Simulation summary

[r2SCAN] Si solute at the fcc Al Σ5 (001) twist grain boundary, areal solute density 1/0.80 nm⁻² (remark: not checked against measurements): FS segregation energy with the solute staying at the site exposed by cleavage, substitutional site in bulk Al as zero (negative = bound) = -0.30 eV